Computed values

* Hf₂RhHg₃ in P4mm: MS2 reflectance at 589 nm 51.42 %, refractive index at 589 nm 3.366, extinction coefficient at 589 nm 2.941, refractive index at 193 nm 1.114, extinction coefficient at 193 nm 1.978
* TaFeGa5 in P4/mmm, -0.75% biaxial strain in the (001) plane: r2SCAN reflectance at 589 nm 49.72 %, refractive index at 589 nm 3.390, extinction coefficient at 589 nm 2.774, refractive index at 193 nm 1.609, extinction coefficient at 193 nm 3.206
* 2H-tungsten(IV) telluride, uniaxial strain ε = -0.75% along [112̄0]: HSE06 reflectance at 589 nm 41.20 %, refractive index at 589 nm 4.383, extinction coefficient at 589 nm 0.916, refractive index at 193 nm 1.619, extinction coefficient at 193 nm 2.509
* YAgO₃ in R3̄c: PBEsol (remark: doubtful: two programs disagree under PBEsol) reflectance at 589 nm 21.20 %, extinction coefficient at 589 nm 1.057
* MgGa2SnN4 in Pmm2: r2SCANh (remark: doubtful: the k-mesh, or the interpolation on it, may be too coarse) reflectance at 589 nm 17.69 %, refractive index at 589 nm 2.448, extinction coefficient at 589 nm 0.086
* W₅V₃ in Cmmm: PBEsol (remark: doubtful: two programs disagree under PBEsol) reflectance at 589 nm 54.44 %, refractive index at 589 nm 3.214, extinction coefficient at 589 nm 3.234, extinction coefficient at 193 nm 2.939
* Ruddlesden-Popper dibarium stannate, uniaxial strain ε = +2% along [110]: HSE06+BSE reflectance at 589 nm 13.13 %, refractive index at 589 nm 2.137
* Ru₂AgCu₅ in P3m1, uniaxial strain ε = +1.5% along [0001]: r2SCAN reflectance at 589 nm 67.83 %, refractive index at 589 nm 2.486, extinction coefficient at 589 nm 4.331, refractive index at 193 nm 0.968, extinction coefficient at 193 nm 1.883